DFT results

## clean (111)-oriented platinum surface, one impact of a neutral 14.3 eV Xe atom, θi = 45° from the normal, impact parameters b1 = 1.40 Å and b2 = 1.12 Å (both top-layer Pt), Ts = 0 K, depth = 0 at the topmost host atom, negative above
r2SCAN molecular dynamics results
remark: one trajectory, not a mean
PE gain (t = 89.9 fs): 5.02 eV
PE gain (t = 93.6 fs): 5.41 eV
PE gain (t = 130.5 fs): 4.16 eV
PE gain (t = 171.8 fs): 3.70 eV
PE gain (t = 232.2 fs): 4.56 eV
PE gain (t = 272.6 fs): 3.96 eV

## gaseous RuH3, name: ruthenium trihydride
binary-encounter-Bethe (BEB) theory on Hartree-Fock orbitals with an ωB97M-V threshold results
remark: not checked against measurements; Hartree-Fock's electronic state may differ from DFT's
ionization rate constant Kiz for Maxwellian electrons at Te = 2 eV: 2.8e-16 m³/s
ionization rate constant Kiz for Maxwellian electrons at Te = 3 eV: 2.1e-15 m³/s
ionization rate constant Kiz for Maxwellian electrons at Te = 5 eV: 1.2e-14 m³/s
ionization rate constant Kiz for Maxwellian electrons at Te = 10 eV: 5.8e-14 m³/s